Simulation summary

Calculations on BaSe₂ (barium diselenide) (C2/c, no. 15) with HSE06 yield a mean distance d_avg of the 8 nearest atoms from the Ba site of 3.355 Å.